Calculated properties

Within r²SCAN, NbIr7 (space group Fm-3m) is found to have a Nb 4d partial density of states at the Fermi level per eV per Nb atom of 0.74 and an Ir 5d partial density of states at the Fermi level per eV per Ir atom of 0.68.